{"formula": "4H-silicon carbide", "case": "Ti-Cl pair (TiSi–ClC), global-minimum configuration found for each charge state", "xc": "DD-r2SCAN", "remark": "not checked against measurements", "P_min (q = +2, EF at VBM), lowest principal value of the elastic dipole tensor Pij (P > 0 for expansion) [eV]": 5.2, "elastic dipole P_mid (intermediate eigenvalue, positive for outward expansion of the crystal), charge +2, EF = VBM [eV]": 30.2, "maximum eigenvalue of the elastic dipole tensor Pij for q = +2 and EF = E_VBM (positive = expansive) [eV]": 32.1}
{"formula": "wurtzite gallium nitride", "case": "Mg-Cd pair (MgGa–CdGa), global-minimum configuration found for each charge state", "xc": "DD-r2SCAN", "remark": "not checked against measurements", "lowest eigenvalue of the elastic dipole tensor in charge state 0 (positive for lattice expansion) [eV]": 12.0, "intermediate principal elastic dipole component, charge 0 (sign convention: positive = expansive) [eV]": 15.2, "maximum eigenvalue of the elastic dipole tensor Pij for q = 0 (positive = expansive) [eV]": 19.6}
{"formula": "monoclinic HfO2", "sg": "P21/c", "case": "La on Hf's site next to W on Hf's site, in its lowest form at each charge", "xc": "DFT-HSE06", "remark": "the supercell may bias an open shell's anisotropy; not checked against measurements", "lowest eigenvalue of the elastic dipole tensor in charge state 0 (positive for lattice expansion) [eV]": 7.7, "intermediate principal elastic dipole component, charge 0 (sign convention: positive = expansive) [eV]": 13.3, "maximum eigenvalue of the elastic dipole tensor Pij for q = 0 (positive = expansive) [eV]": 16.0}